Simulation summary

formula	symmetry	system	theory	remark	result	experiment
InSiP	Imm2	-	r2SCAN+rVV10	-	κ_lat along the a axis at room temperature from the phonon Boltzmann equation in r2SCAN 37.03 W/(m K); κph(300 K) parallel to b from the Peierls–Boltzmann equation at the r²SCAN level 28.19 W/(m K); κph ∥ c (300 K, BTE, r2SCAN) 29.59 W/(m K); phonon mean-free-path at a normalised accumulated thermal conductivity of 0.5 at room temperature (Peierls–Boltzmann equation, r²SCAN) 449.1 nm; lattice contribution to the thermal conductivity at room temperature (directional average, single isotope per element, r2SCAN + BTE) 31.84 W/(m K); fractional four-phonon contribution to the inverse lifetime of heat-carrying phonons at room temperature from Boltzmann transport theory at the r2SCAN level 11.9 %	-
GaSiO₃	P3̄1m	-	Boltzmann equation in the hybrid HSE06	-	anisotropy factor κ_lat(max)/κ_lat(min) at room temperature from the BTE with the HSE06 hybrid functional 1.65; lattice thermal conductivity along the least conductive direction at room temperature (BTE, HSE06) 30.78 W/(m K); average phonon linewidth as a percentage of frequency at room temperature from a BTE calculation at the HSE06 level 0.71 %; HSE06 lattice thermal conductivity κ_lat at room temperature, averaged over x, y and z 44.1 W/(m K)	-
cubic GeTe	-	-	r2SCAN+rVV10	-	density 6.33 g/cm³; cohesion energy 3.30 eV per atom	density 6.16 g/cm³ (cubic, 298 K); GeTe (R3m): cohesive energy 589 kJ/mol (heats of formation)
potassium molybdenum fluoride (K₃MoF₆)	Fm3̄m	-	r2SCAN+U	-	mean atomic volume 18.3 Å³ per atom	-
lanthanum indium antimonide (La₂InSb₄)	P4̄m2	-	r2SCAN+rVV10, for the best-conducting or the mean polarisation	above a zero of ε1 at 1.47 eV that is too damped to count	energy of the lowest-lying plasmon mode for the most conducting or the mean polarization 13.71 eV	-
CdGa4P4S	R3m	-	r2SCAN+rVV10	-	shear modulus μ 46 GPa; modulus of elasticity in tension 117 GPa	-
La2CuO4	Cmce	-	r2SCAN+U	-	density 7.03 g/cm³; decomposition energy (negative if stable) 22 meV atom⁻¹	density 7.03 g/cm³ (single crystal, annealed in N2)
AlCdSbTe	Pca2₁	-	HSE06	-	net magnetic moment μ 0.00 μ_B/atom	-
orthorhombic IrV	-	-	PBEsol	-	net magnetic moment μ 0.00 μ_B/atom	-
HfTaN2	P4/mmm	-	r2SCAN, from the optical spectrum	-	intraband plasma energy ħω_p 9.95 eV	-
titanium tin oxide (Ti₂SnO₆)	P3̄1m	-	harmonic phonons in HSE06 (as a correction to r2SCAN's)	-	highest zone-centre mode wavenumber from HSE06 neglecting LO/TO splitting 758 1/cm; minimum phonon frequency ω_min from the HSE06 hybrid functional (negative if imaginary, otherwise 0) -29 1/cm; HSE06 frequency of the softest zone-centre optic mode (negative when imaginary) -29 1/cm; HSE06-calculated lowest vibrational frequency among modes that double the unit cell (negative for an unstable mode) 48 1/cm; phonon ω_max (HSE06) 790 1/cm	-
Sr5CaO6	C2/m	-	Boltzmann equation in r2SCAN	-	ratio of κL in the most conductive direction to that in the least conductive at room temperature (Boltzmann transport, r²SCAN) 1.17; smallest eigenvalue of the κL tensor at room temperature (r2SCAN-BTE) 6.05 W/(m K); mean fractional phonon linewidth ⟨Γ/ω⟩ at room temperature from r²SCAN 3.1 %; isotropic average of the lattice thermal conductivity tensor at room temperature (Boltzmann transport, r2SCAN meta-GGA) 6.62 W/(m K)	-
K2Sn(BO3)2	R-3m	wavelength: 213, thickness: 1000, diameter: 30, bias: 2, gap: HSE06, bands: semilocal	HSE06, with r2SCAN's spin-orbit correction	-	calculated photodiode Eg 4.31 eV	-
Chevrel-phase Mo₃Te₄	-	-	r²SCAN	-	bulk elastic modulus 37 GPa	-
Ti₂CN	P4/mmm	-	linear response in r2SCAN	-	electron-phonon coupling strength 0.49	-
hafnium germanide (HfGe)	Pnma	-	r²SCAN	-	E_f -0.69 eV per atom	-